Simulation summary

gas-phase TS for protolytic formation of InH$_{2}$Cl from InHCl$_{2}$ and H$_{2}$ with release of HCl, on the S = 0 spin surface by ωB97X-D3(BJ) → length of the In-Cl bond being cleaved 2.64 angstrom, In-Cl Mayer bond order (breaking bond) 0.47, breaking H–H bond length 1.13 angstrom, H-H Mayer bond order (breaking bond) 0.32, bond-forming In···H distance 1.87 angstrom, Mayer's bond order for the nascent indium-hydrogen bond 0.56
gaseous InCl2(iPr-amd)⁺, doublet, cation of: dichloro(N,N'-diisopropylacetamidinato)indium by ωB97X-D3(BJ) → In–Cl interatomic distance (central atom to ligand) 2.272 angstrom, In–N interatomic distance (central atom to ligand) 2.255 angstrom, θ(Cl–In–Cl) 134 °, smallest angle subtended at indium by its chlorine and nitrogen neighbours 109 °, ∠(Cl–In–N)_max 111 °, θ(N–In–N) 58 °
the transition state of the gas-phase ligand exchange SiHCl3 + In(CH3)3 → SiHCl2CH3 + In(CH3)2Cl, singlet path by ωB97X-D3(BJ) → bond-forming In···Cl distance 2.60 angstrom, Mayer's bond order for the nascent indium-chlorine bond 0.33